DFT results

compound	space group	system	method	remark	mean electron effective mass [m_e]
monoclinic InK₄BrCl₄	Cm	under biaxial strain of -1.2% in the (001) plane	SOGGA	doubtful	0.61